compound  symmetry  case  functional  remark  result
a 5-atom Rh cluster on bare WC(0001), ending in W  -  unreacted with the surface  PBEsol  the same calculation in r2SCAN+rVV10 missed its lab check; a larger cell may hold a lower, longer shape  energy of the heaped or upright form less the flat-lying form 2.70 eV
CO overlayer on Ru(0001)  -  A = 1.02 nm²  rev-vdW-DF2  the surface itself rearranges; at best metastable in rev-vdW-DF2; a forced packing, past saturation  mean adsorption energy per adsorbate (negative if bound) (19.6 per nm²) -0.40 eV
amorphous InGaZnO4 of low density (5.53 g/cm³)  -  O atom (bonded to 1 In, 1 Ga and 1 Zn; 3.45 Å from the defect) at interstitial H (charge -1; as a hydroxyl; nearest metals In at 2.5 Å, Ga at 2.5 Å, Ga at 2.6 Å, Zn at 2.6 Å and In at 3.1 Å)  LAK on r2SCAN geometries  such values missed their lab check; a learned potential made the glass; metals trap two of the electrons, and in HSE06 such forms are almost never as stable as charge +1; includes a lasting rearrangement of the glass  quadrupole coupling C_Q of ¹⁷O 3.93 MHz
AlNi  Pm-3m  randomly placed interstitial O atoms, concentration of 11.8 per 100 host sites, no thermal vibrations, isotropic average  LDA + Kubo-Greenwood on PBEsol geometries  not checked against measurements  residual resistivity 121 μΩ cm; residual resistivity per defect concentration 10 μΩ cm per % of sites
β-Si3N4(0001) termination carrying 6.0 NH2 + 6.0 NH per nm²  -  Cl atom (in Cl3Zr; bonded to Zr) of the adsorbed product of the step N-H* + ZrCl4 → N-ZrCl3* + HCl, 0.67 nm⁻² coverage  PBEsol ΔSCF on r2SCAN+rVV10 geometries  not checked against measurements; the product may have lower forms  core-level Cl 2p3/2 binding-energy shift (relative to Cl bonded to Zr in gaseous ZrCl4) -3.93 eV
non-crystalline In–Ga–Zn oxide with [In]:[Ga]:[Zn] = 10:1:1  -  In atom (bonded to 4 O and 1 H; to 4 O without the defect; 1.97 Å from the defect) at an O vacancy holding two H (charge +2; as one H on metal and a hydroxyl; the missing O was bonded to 3 In and 1 Zn; nearest metals In at 1.9 Å, In at 2.3 Å, Zn at 2.6 Å, In at 2.8 Å and In at 3.4 Å)  r2SCAN  not checked against measurements; a learned potential made the glass; without the cell's charged background, about 0.2 eV higher per unit of positive charge; with the core hole its sign may differ  initial-state In 1s binding-energy shift (relative to its element's mean in the defect-free film) 0.25 eV; initial-state In 1s binding-energy shift (relative to the same atom without the defect) 0.20 eV
gaseous W(C6H6)(CO)2  -  name: (benzene)dicarbonyltungsten  PBE0-D3(BJ)//ωB97X-D3(BJ)  not checked against measurements  vertical ionization energy 7.00 eV; adiabatic ionization energy 6.86 eV; vertical electron affinity 1.19 eV; adiabatic electron affinity 1.47 eV; anion vertical detachment energy 1.90 eV
polar orthorhombic (Pca21) HfO2 with Bi on 6.25% of the cation sites and compensating vacancies on 1.56% of the O sites  -  stress-free, one quasi-random Hf30Bi2O63 cell  PBEsol  not checked against measurements  lattice constant a 5.262 Å; lattice constant b 5.035 Å; lattice constant c 5.076 Å
AlOs  Pm-3m  N interstitial defect, p(N2) = 1 bar, compound formation neglected  PBEsol on rescaled r2SCAN geometries  not checked against measurements  log10 of the solubility in N atoms per host atom (100 °C) -16.9; log10 of the solubility in N atoms per host atom (400 °C) -11.4; log10 of the solubility in N atoms per host atom (800 °C) -8.7
CH3NH2 adsorbed on Si-terminated C49-TiSi2(021) (axes a < c < b)  -  -  rev-vdW-DF2  -  zero-point energy change on adsorption 0.08 eV; net Bader charge on the adsorbate 0.02 e; work function change on adsorption (one adsorbate per 1.36 nm²) -0.95 eV; highest harmonic wavenumber of the adsorbate 3376 cm-1
dication [In(C3H3O4)(H2O)5]²⁺ in water  -  octahedral, singlet, ligand bound by 1 carboxyl O, protonated at carboxyl O; ligand, in any protonation state: malonate  ωB97M-V/SMD//B3LYP-D4 with no outer waters  -  Wiberg bond order from In to the ligand's carboxyl O 0.41; lowest Wiberg bond order from In to water 0.31; highest Wiberg bond order from In to water 0.33
non-crystalline In–Ga–Zn oxide with [In]:[Ga]:[Zn] = 1:3:2  -  O atom (neighbours Ga at 1.90 Å (which has 3 O), Ga at 1.91 Å (4 O), Zn at 2.17 Å (5 O), In at 2.19 Å (5 O); 2.96 Å from the defect) at an O vacancy (charge 0; the missing O was bonded to 1 In and 2 Ga; nearest metals Ga at 1.5 Å, Ga at 1.6 Å, In at 2.7 Å, Zn at 3.3 Å and In at 3.5 Å), broadened by 1 eV, energy scale aligned to the experimental peak of ZnO  r2SCAN with a full core hole  such values missed their lab check; a learned potential made the glass  onset of the O K-edge absorption (where the cross-section reaches 0.25 Mb) 532.52 eV; centroid of the O K-edge absorption (over 528 to 548 eV) 538.75 eV; peak energy of the O K-edge absorption (1st of 3 peaks) 534.9 eV; peak energy of the O K-edge absorption (2nd of 3 peaks) 537.6 eV; peak energy of the O K-edge absorption (3rd of 3 peaks) 545.6 eV
monoclinic ZrO2  P21/c  Al on Zr's site next to F on O's site, in its lowest form at each charge  r2SCAN  not checked against measurements  relaxation volume (charge 0) -2.5 Å³; slope of the formation energy with tensile biaxial strain in the (001) plane (charge 0) 147 meV/%; slope of the formation energy with tensile strain under uniaxial stress along [100] (charge 0) 12 meV/%
an O vacancy near the interface of amorphous HfO2 on amorphous InGaZnO4  -  2.7 Å into the amorphous InGaZnO4 from interface 1, at a site bonded to 1 Ga + 1 In + 1 Zn  TASK  one site in one model; a metastable level in HSE06; the glass itself may hold the carrier; the same calculation in HSE06 missed its lab check  transition level above valence band of amorphous InGaZnO4 (+1/0) 1.57 eV
the gas-phase reaction TeEt2 + NH3 → TeEt(NH2) + C2H6  -  -  transition-state theory on PBE0-D3(BJ)  not checked against measurements; the barrier from the reactants' complex may be much higher  log10 of the rate per molecule in s⁻¹ under 100 Pa of the co-reactant (200 °C) -27.1; log10 of the rate per molecule in s⁻¹ under 100 Pa of the co-reactant (300 °C) -21.8; log10 of the rate per molecule in s⁻¹ under 100 Pa of the co-reactant (400 °C) -18.1
p(2×1)-O/Mo(110) (0.5 ML, threefold hollow)  -  N atom (in C6H18N3Ti; bonded to 2 C and Ti; one of 2 alike) of the adsorbed product of the step Ti(NMe2)4 → Ti(NMe2)3* + NMe2*, 0.89 nm⁻² coverage  PBEsol ΔSCF on r2SCAN+rVV10 geometries  its lab check passed, but had no case like this; the product may have lower forms  core-level N 1s binding energy (from the Fermi level, calibrated to one measured line) 397.96 eV